Relaxed structures from a DFT study of Si on P's site at the Ga core of the 30° Shockley partial in GaP (F-43m)

They can include metastable forms and reference structures, such as a clean host or a free molecule. Learned potentials proposed many of the starting structures, and made any amorphous part.

The defect in the dipole's cell (Ga288P287Si, charge -1), relaxed in r2SCAN:
576
Lattice="20.6184 -18.908 0.9328 19.5518 18.908 -0.8187 0 0 15.4207" pbc="T T T"
P 12.02 9.037 -0.339
Ga 27.62 9.828 -0.276
P 16.534 5.896 -0.175
Ga 25.439 6.672 -0.197
P 18.74 9.033 -0.156
P 25.409 9.031 -0.201
Ga 14.261 9.827 -0.222
Ga 20.966 9.816 -0.151
P 14.287 12.191 -0.199
P 21.069 2.741 -0.067
Ga 16.599 3.54 -0.111
Ga 23.288 3.527 -0.093
P 23.222 5.887 -0.145
Ga 18.766 6.675 -0.144
P 20.969 12.176 -0.117
Ga 16.527 12.97 -0.124
Ga 23.189 12.96 -0.144
P 23.213 15.32 -0.071
Ga 21.18 0.382 0.043
P 16.602 15.331 -0.037
Ga 18.837 16.132 -0.014
P 12.471 -0.442 0.14
Ga 14.627 0.396 0.052
Ga 25.814 -2.75 0.229
Ga 12.492 -2.808 0.277
P 30.423 -3.444 0.402
Ga 10.315 -6.06 0.451
Ga 30.418 -5.827 0.471
P 10.346 -3.744 0.457
P 8.069 -6.737 0.571
Ga 5.864 -2.788 0.689
Ga 32.693 -2.71 0.819
P 5.908 -0.41 0.824
Ga 3.759 0.426 0.93
P 39.648 -0.406 1.063
Ga 37.442 0.394 1.121
P 32.873 -0.357 1.228
P 4.059 2.775 1.156
Ga 6.329 3.548 1.218
P 6.385 5.909 1.318
Ga 33.163 3.602 1.444
P 33.198 5.953 1.479
Ga 8.641 6.669 1.498
P 9.215 -0.601 1.616
P 10.986 2.697 1.625
P 30.951 2.884 1.608
Ga 28.757 6.728 1.611
P 28.741 9.076 1.632
Ga 10.899 9.864 1.558
Ga 13.215 3.529 1.733
P 13.164 5.888 1.66
P 26.555 5.907 1.725
Ga 15.402 6.678 1.739
P 15.388 9.039 1.718
Ga 24.299 9.813 1.736
P 17.723 2.745 1.84
P 24.403 2.748 1.84
Ga 19.948 3.529 1.849
Ga 26.612 3.544 1.778
P 19.884 5.887 1.792
Ga 22.108 6.67 1.783
P 22.079 9.03 1.772
Ga 17.623 9.821 1.77
P 17.639 12.181 1.805
P 24.295 12.171 1.765
Ga 19.868 12.969 1.822
P 28.885 -0.392 1.879
Ga 24.534 0.386 1.935
P 19.924 15.331 1.905
Ga 22.147 16.131 1.886
P 15.649 -0.402 2.032
P 22.319 -0.404 1.973
Ga 11.306 0.375 1.994
Ga 17.86 0.39 1.99
P 18.012 -16.143 2.124
Ga 20.233 -15.344 2.091
P 20.225 -3.545 2.109
Ga 15.776 -2.76 2.132
Ga 22.449 -2.762 2.112
P 20.296 -12.982 2.165
Ga 15.861 -12.184 2.223
Ga 22.527 -12.194 2.175
P 15.866 -9.827 2.246
P 22.55 -9.833 2.202
Ga 18.086 -9.045 2.203
Ga 24.788 -9.048 2.243
P 18.064 -6.687 2.187
P 24.78 -6.686 2.217
Ga 20.289 -5.903 2.171
P 13.57 -3.562 2.222
P 26.972 -3.532 2.197
Ga 29.214 -2.714 2.246
Ga 30.941 0.622 2.238
Ga 13.611 -5.923 2.263
Ga 27.02 -5.893 2.283
Ga 9.191 -2.889 2.308
P 29.281 -9.861 2.39
Ga 11.417 -9.076 2.372
P 11.403 -6.725 2.4
P 31.536 -6.667 2.442
Ga 6.957 -5.96 2.512
P 6.976 -3.607 2.562
Ga 7.216 0.394 2.631
Ga 33.787 -5.91 2.652
P 33.841 -3.548 2.736
Ga 36.104 -2.781 2.828
P 2.736 -0.407 2.863
Ga 0.536 0.403 2.921
P 36.339 -0.419 3.031
Ga 34.141 0.357 3.127
P 7.499 2.713 3.133
P 34.247 2.751 3.329
Ga 32.094 6.719 3.427
Ga 9.78 3.449 3.477
Ga 29.884 3.691 3.548
P 9.775 5.837 3.458
P 29.855 6.017 3.539
P 12.017 9.042 3.513
Ga 12.015 6.665 3.561
Ga 14.259 9.829 3.633
Ga 27.631 9.834 3.577
P 14.352 2.738 3.702
P 27.723 2.757 3.696
Ga 16.589 3.528 3.748
P 16.53 5.887 3.681
P 23.227 5.892 3.709
Ga 18.762 6.671 3.713
Ga 25.444 6.686 3.656
P 18.743 9.031 3.698
P 25.414 9.044 3.654
Ga 20.97 9.818 3.704
P 14.28 12.195 3.661
P 20.982 12.18 3.737
Ga 16.521 12.971 3.735
Ga 23.205 12.97 3.71
Ga 27.803 0.369 3.823
P 21.073 2.744 3.786
Ga 23.288 3.531 3.761
P 16.579 15.332 3.824
P 23.262 15.335 3.78
Ga 18.815 16.13 3.844
P 19 -0.403 3.91
P 25.602 -0.406 3.902
Ga 14.475 0.389 3.931
Ga 21.208 0.386 3.89
P 21.334 -16.137 4.013
Ga 23.571 -15.337 4.023
Ga 19.108 -2.76 4.026
P 12.23 -0.419 4.039
Ga 16.901 -15.351 4.068
P 16.96 -12.985 4.134
P 23.641 -12.977 4.106
Ga 19.182 -12.195 4.101
P 19.198 -9.833 4.128
Ga 21.427 -9.048 4.126
P 21.41 -6.688 4.107
Ga 16.951 -5.908 4.116
Ga 23.645 -5.907 4.131
P 16.895 -3.55 4.056
P 23.584 -3.548 4.059
Ga 12.439 -2.772 4.137
Ga 25.82 -2.758 4.092
Ga 25.884 -12.194 4.168
P 25.917 -9.829 4.186
Ga 14.756 -9.053 4.185
P 14.736 -6.698 4.175
P 28.174 -6.663 4.241
P 30.442 -3.445 4.241
P 12.544 -9.845 4.268
Ga 28.164 -9.039 4.291
Ga 10.259 -5.902 4.315
Ga 30.42 -5.831 4.334
P 10.221 -3.51 4.327
P 8.06 -6.718 4.427
Ga 5.938 -2.788 4.537
P 6.19 -0.42 4.633
Ga 32.732 -2.739 4.673
Ga 31.005 0.619 4.722
Ga 3.942 0.399 4.752
P 39.58 -0.408 4.934
Ga 37.376 0.395 5.005
P 4.091 2.762 5.001
P 33.058 -0.415 5.077
Ga 6.347 3.536 5.059
P 6.395 5.902 5.162
Ga 33.183 3.603 5.279
P 33.205 5.954 5.335
Ga 8.645 6.668 5.347
P 30.986 2.867 5.426
Ga 10.898 9.865 5.413
P 10.943 2.672 5.504
P 13.153 5.87 5.515
Ga 28.752 6.735 5.491
P 28.739 9.08 5.495
Ga 13.195 3.504 5.596
Ga 26.604 3.546 5.61
P 19.886 5.887 5.646
P 26.551 5.909 5.577
Ga 15.394 6.668 5.593
Ga 22.109 6.669 5.636
P 15.385 9.03 5.569
P 22.078 9.028 5.629
Ga 17.621 9.815 5.622
Ga 24.297 9.809 5.593
P 24.289 12.165 5.627
P 29.06 -0.342 5.725
P 17.728 2.746 5.692
P 24.396 2.746 5.694
Ga 19.952 3.529 5.703
P 17.642 12.176 5.654
Ga 19.871 12.968 5.671
P 19.933 15.33 5.744
Ga 22.155 16.136 5.723
P 15.67 -0.407 5.83
P 22.297 -0.407 5.842
Ga 17.875 0.39 5.812
Ga 24.503 0.384 5.817
Ga 20.221 -15.342 5.949
P 17.996 -16.142 5.982
P 20.291 -12.98 6.021
Ga 22.522 -12.188 6.032
P 18.063 -6.686 6.047
Ga 20.287 -5.904 6.029
P 13.573 -3.568 6.044
P 20.224 -3.546 5.966
Ga 15.777 -2.765 5.973
Ga 22.448 -2.764 5.967
Ga 11.175 0.365 6.044
Ga 15.866 -12.182 6.077
P 15.867 -9.825 6.105
P 22.55 -9.827 6.057
Ga 18.087 -9.045 6.061
Ga 24.79 -9.041 6.102
P 24.787 -6.678 6.074
Ga 13.615 -5.926 6.103
Ga 27.03 -5.88 6.145
P 26.996 -3.515 6.05
Ga 29.245 -2.683 6.092
P 29.283 -9.862 6.244
Ga 11.417 -9.08 6.195
P 11.405 -6.73 6.191
P 31.531 -6.665 6.303
Ga 6.95 -5.971 6.379
Ga 9.158 -2.887 6.377
Ga 33.782 -5.908 6.519
P 6.951 -3.623 6.457
P 33.827 -3.545 6.62
Ga 36.086 -2.77 6.696
P 2.767 -0.4 6.651
Ga 0.561 0.403 6.726
Ga 7.083 0.411 6.686
P 36.267 -0.404 6.929
P 7.461 2.739 7.011
P 9.156 -0.595 7.064
Ga 34.05 0.413 7.058
P 34.234 2.782 7.196
Ga 9.756 3.467 7.346
P 9.766 5.847 7.316
Ga 32.086 6.724 7.28
Ga 29.893 3.587 7.386
P 29.871 5.949 7.386
Ga 12.013 6.663 7.413
P 12.021 9.033 7.36
Ga 27.62 9.828 7.435
P 27.704 2.781 7.537
P 16.534 5.895 7.536
Ga 25.439 6.672 7.514
P 25.409 9.031 7.51
Ga 14.261 9.825 7.485
P 14.288 12.188 7.514
Ga 27.877 0.429 7.618
P 14.373 2.74 7.555
P 21.069 2.741 7.643
Ga 16.599 3.54 7.6
Ga 23.288 3.527 7.619
P 23.221 5.887 7.566
Ga 18.765 6.675 7.567
P 18.74 9.033 7.555
Ga 20.966 9.816 7.56
P 20.969 12.176 7.594
Ga 16.528 12.97 7.583
Ga 23.188 12.96 7.567
P 23.214 15.32 7.639
P 25.662 -0.394 7.725
P 16.607 15.33 7.662
Ga 18.84 16.131 7.689
P 18.963 -0.401 7.773
Ga 14.627 0.396 7.763
Ga 21.18 0.381 7.755
P 21.341 -16.138 7.857
Ga 16.899 -15.348 7.93
Ga 23.578 -15.341 7.866
P 16.882 -3.545 7.914
P 23.589 -3.542 7.907
Ga 19.1 -2.759 7.882
Ga 25.825 -2.752 7.943
P 12.471 -0.442 7.851
P 16.959 -12.983 7.992
P 23.644 -12.981 7.952
Ga 19.181 -12.195 7.958
Ga 25.889 -12.204 8.017
P 19.2 -9.833 7.983
P 25.918 -9.836 8.039
Ga 14.746 -9.05 8.041
Ga 21.428 -9.047 7.982
P 14.721 -6.691 8.033
P 21.414 -6.687 7.962
Ga 16.941 -5.905 7.973
Ga 23.648 -5.902 7.987
Ga 12.492 -2.808 7.988
P 12.524 -9.825 8.123
Ga 28.163 -9.042 8.148
P 28.172 -6.666 8.1
P 30.416 -3.44 8.088
Ga 10.315 -6.06 8.162
Ga 30.416 -5.826 8.2
P 10.345 -3.745 8.168
P 8.069 -6.737 8.282
Ga 5.864 -2.788 8.4
P 5.908 -0.411 8.534
Ga 32.689 -2.713 8.552
Ga 3.759 0.425 8.64
P 39.646 -0.407 8.77
Ga 37.438 0.392 8.832
P 32.867 -0.36 8.95
P 4.058 2.773 8.866
Ga 6.327 3.546 8.929
P 6.384 5.905 9.028
Ga 33.16 3.599 9.154
P 33.198 5.951 9.188
Ga 8.639 6.667 9.208
P 9.215 -0.602 9.327
P 10.986 2.697 9.335
P 30.951 2.878 9.322
Ga 28.758 6.726 9.322
P 28.742 9.075 9.342
Ga 10.902 9.856 9.259
Ga 13.214 3.531 9.443
P 13.162 5.89 9.368
P 26.557 5.903 9.433
Ga 15.4 6.68 9.449
P 15.385 9.04 9.428
Ga 24.299 9.812 9.447
P 24.405 2.745 9.548
Ga 26.615 3.539 9.487
P 19.884 5.888 9.503
Ga 22.108 6.67 9.494
P 22.079 9.029 9.484
Ga 17.62 9.822 9.48
P 17.636 12.183 9.515
P 24.294 12.17 9.476
Ga 19.865 12.97 9.532
P 28.874 -0.386 9.574
Ga 24.539 0.383 9.646
P 17.723 2.746 9.551
Ga 19.949 3.529 9.56
P 19.921 15.331 9.613
Ga 22.144 16.131 9.595
P 15.649 -0.401 9.743
P 22.322 -0.405 9.682
Ga 11.305 0.375 9.705
Ga 17.861 0.391 9.701
P 18.01 -16.144 9.833
Ga 20.231 -15.345 9.8
P 20.23 -3.545 9.816
Ga 15.776 -2.76 9.843
Ga 22.458 -2.763 9.819
P 20.295 -12.983 9.875
Ga 15.86 -12.185 9.933
Ga 22.525 -12.196 9.885
P 22.549 -9.834 9.911
Ga 18.086 -9.045 9.913
P 18.065 -6.686 9.897
P 24.78 -6.687 9.928
Ga 20.29 -5.903 9.881
P 13.571 -3.562 9.933
P 26.974 -3.526 9.893
P 15.866 -9.827 9.956
Ga 24.786 -9.048 9.956
Ga 13.611 -5.922 9.974
Ga 27.022 -5.887 10.006
Ga 9.19 -2.889 10.019
Ga 29.226 -2.701 9.976
Ga 30.93 0.614 9.962
P 29.281 -9.866 10.102
Ga 11.417 -9.077 10.083
P 11.403 -6.726 10.11
P 31.537 -6.692 10.15
Ga 6.956 -5.96 10.223
P 6.975 -3.608 10.274
Ga 7.215 0.393 10.342
Ga 33.779 -5.903 10.361
P 33.86 -3.544 10.453
Ga 36.108 -2.785 10.528
P 2.734 -0.407 10.573
Ga 0.533 0.402 10.629
P 36.341 -0.421 10.74
Ga 34.145 0.362 10.845
P 7.499 2.712 10.844
P 34.249 2.757 11.037
Ga 32.094 6.718 11.136
Ga 9.779 3.449 11.187
P 9.774 5.837 11.169
P 29.857 6.016 11.25
P 12.015 9.041 11.223
Ga 29.885 3.688 11.26
Ga 12.014 6.667 11.271
Ga 14.254 9.833 11.344
Ga 27.631 9.833 11.288
P 14.35 2.741 11.413
P 27.723 2.757 11.406
P 16.528 5.889 11.392
P 23.229 5.89 11.419
Ga 18.761 6.672 11.423
Ga 25.446 6.682 11.366
P 18.74 9.033 11.409
P 25.415 9.041 11.364
Ga 20.968 9.818 11.415
P 14.276 12.197 11.371
P 20.98 12.181 11.448
Ga 16.515 12.973 11.445
Ga 23.203 12.97 11.421
Ga 27.809 0.368 11.534
P 21.075 2.743 11.496
Ga 16.588 3.529 11.459
Ga 23.291 3.528 11.471
P 16.578 15.334 11.534
P 23.258 15.336 11.491
P 19.003 -0.403 11.62
P 25.606 -0.407 11.611
Ga 14.474 0.391 11.642
Ga 21.212 0.384 11.6
Ga 18.812 16.129 11.554
P 21.331 -16.139 11.722
Ga 23.567 -15.341 11.733
Ga 19.114 -2.761 11.735
P 12.23 -0.418 11.75
Ga 16.901 -15.349 11.777
P 16.961 -12.983 11.845
P 23.637 -12.982 11.816
Ga 19.182 -12.195 11.811
P 19.198 -9.833 11.838
Ga 21.426 -9.048 11.836
P 21.41 -6.688 11.817
Ga 16.953 -5.908 11.826
Ga 23.645 -5.907 11.841
P 16.899 -3.549 11.766
P 23.587 -3.548 11.768
Ga 12.439 -2.772 11.848
Ga 25.826 -2.762 11.797
Ga 25.879 -12.2 11.878
P 25.91 -9.839 11.895
Ga 14.757 -9.053 11.895
P 14.737 -6.697 11.886
P 28.177 -6.681 11.949
Si 30.446 -3.43 11.942
P 12.544 -9.845 11.978
Ga 28.152 -9.042 12
Ga 10.259 -5.902 12.026
Ga 30.422 -5.811 12.034
P 10.221 -3.51 12.038
P 8.06 -6.719 12.137
Ga 5.935 -2.788 12.248
P 6.188 -0.421 12.344
Ga 32.706 -2.73 12.388
Ga 31.011 0.603 12.449
Ga 3.94 0.398 12.462
P 39.581 -0.409 12.644
Ga 37.378 0.395 12.714
P 4.089 2.761 12.711
P 33.08 -0.401 12.796
Ga 6.346 3.535 12.77
P 6.394 5.9 12.872
Ga 33.182 3.604 12.989
P 33.206 5.955 13.045
P 30.987 2.863 13.137
Ga 8.644 6.669 13.058
Ga 10.901 9.864 13.131
P 10.943 2.673 13.215
P 13.151 5.874 13.229
Ga 28.753 6.734 13.2
P 28.74 9.08 13.205
Ga 13.194 3.508 13.308
Ga 26.607 3.543 13.322
P 26.553 5.907 13.288
Ga 15.393 6.67 13.304
Ga 22.11 6.668 13.346
P 15.382 9.033 13.281
P 22.078 9.027 13.338
Ga 17.619 9.818 13.334
Ga 24.298 9.808 13.302
P 24.289 12.164 13.337
P 29.049 -0.334 13.449
P 17.729 2.746 13.402
P 24.398 2.745 13.405
Ga 19.953 3.529 13.412
P 19.886 5.887 13.356
P 17.639 12.179 13.365
Ga 19.868 12.969 13.383
Ga 22.151 16.136 13.435
P 15.671 -0.406 13.54
Ga 17.877 0.39 13.521
Ga 24.508 0.383 13.525
P 19.927 15.331 13.458
P 22.3 -0.407 13.553
P 17.996 -16.142 13.692
Ga 20.22 -15.343 13.659
P 20.29 -12.981 13.732
Ga 22.52 -12.189 13.742
Ga 20.289 -5.904 13.739
P 20.227 -3.546 13.677
Ga 15.779 -2.764 13.682
Ga 22.453 -2.765 13.676
Ga 15.866 -12.181 13.787
P 15.868 -9.824 13.816
P 22.549 -9.828 13.767
Ga 18.088 -9.044 13.771
Ga 24.787 -9.042 13.81
P 18.064 -6.685 13.758
P 24.787 -6.68 13.783
Ga 13.615 -5.926 13.813
Ga 27.033 -5.875 13.84
P 13.574 -3.567 13.754
P 26.976 -3.51 13.773
Ga 29.229 -2.689 13.788
Ga 11.175 0.366 13.754
Ga 11.417 -9.08 13.905
P 11.406 -6.73 13.901
P 29.283 -9.864 13.952
P 31.533 -6.681 14.007
Ga 6.95 -5.971 14.089
Ga 9.157 -2.886 14.087
Ga 33.773 -5.9 14.227
P 6.95 -3.624 14.167
P 33.843 -3.536 14.322
Ga 36.089 -2.77 14.413
P 2.766 -0.4 14.362
Ga 0.56 0.403 14.436
Ga 7.083 0.412 14.396
P 36.275 -0.402 14.642
P 7.461 2.74 14.722
P 9.156 -0.595 14.773
Ga 34.063 0.429 14.759
P 34.238 2.793 14.908
P 9.767 5.848 15.027
Ga 32.087 6.725 14.99
Ga 9.756 3.468 15.057
Ga 29.892 3.589 15.091
P 29.871 5.951 15.096
Ga 12.012 6.666 15.13
Ga 27.877 0.429 15.328
P 14.373 2.74 15.265
P 27.703 2.784 15.257
P 25.662 -0.392 15.442
P 18.964 -0.401 15.483
P 21.34 -16.138 15.568
Ga 16.903 -15.343 15.641
Ga 23.578 -15.341 15.576
P 16.882 -3.545 15.624
P 23.582 -3.542 15.628
Ga 19.1 -2.759 15.591
P 16.961 -12.979 15.703
P 23.644 -12.98 15.662
Ga 19.182 -12.193 15.669
Ga 25.889 -12.203 15.726
P 19.201 -9.832 15.694
P 25.918 -9.835 15.748
Ga 21.429 -9.046 15.692
P 14.722 -6.691 15.744
P 21.415 -6.686 15.673
Ga 16.941 -5.904 15.683
Ga 23.648 -5.902 15.693
P 12.525 -9.825 15.834
Ga 14.746 -9.05 15.751
P 28.172 -6.664 15.803
Ga 28.163 -9.04 15.852
